Sr6In2NF (Fm-3m) / r2SCAN+rVV10 / main component V$_{zz}$ of the EFG tensor at F: -0.50 ×10²¹ V/m² / EFG asymmetry parameter η at the F site: 0.00